Calculated properties

monoclinic Nb2O2(Se2O5)(SeO3)2 in Pc, no. 7 | r2SCAN | electronic permittivity: 4.20 | ionic permittivity: 11.1 | refractive index: 2.05 | birefringence: 0.132 | reflectance below the gap: 0.118 | electronic polarisability: 34.1 Å³ per formula unit
VCoGe in F-43m | r2SCAN | electronic permittivity: 24.9 | ionic permittivity: 15.1 | refractive index: 4.99 | birefringence: 0.000 | reflectance below the gap: 0.444 | electronic polarisability: 8.67 Å³ per formula unit
V3W(PO4)6 in P1 | HSE06 | electronic permittivity: 3.60 | refractive index: 1.90 | birefringence: 0.061 | reflectance below the gap: 0.096 | electronic polarisability: 49.2 Å³ per formula unit
rhombohedral Ba3In(BO3)3 in R-3, no. 148 | HSE06 | electronic permittivity: 3.12 | refractive index: 1.77 | birefringence: 0.017 | reflectance below the gap: 0.077 | electronic polarisability: 21.9 Å³ per formula unit
orthorhombic CsCuO in Cmcm, no. 63 | HSE06 | electronic permittivity: 3.38 | refractive index: 1.84 | birefringence: 0.327 | reflectance below the gap: 0.087 | electronic polarisability: 7.97 Å³ per formula unit
tetragonal K3NaSn3Se8 in P4/nbm, no. 125 | HSE06 | electronic permittivity: 5.04 | refractive index: 2.24 | birefringence: 0.186 | reflectance below the gap: 0.147 | electronic polarisability: 61.6 Å³ per formula unit
α-bismuth(III) oxide in P21/c, no. 14 | HSE06 | electronic permittivity: 5.60 | refractive index: 2.37 | birefringence: 0.156 | reflectance below the gap: 0.165 | electronic polarisability: 12.1 Å³ per formula unit [expt.: refractive index 2.45 (monoclinic, at 589 nm, only one index listed)]
rhombohedral scandium dihydrogen phosphate (Sc(H2PO4)3) in R3c, no. 161 | HSE06 | electronic permittivity: 2.26 | refractive index: 1.50 | birefringence: 0.030 | reflectance below the gap: 0.040 | electronic polarisability: 18.3 Å³ per formula unit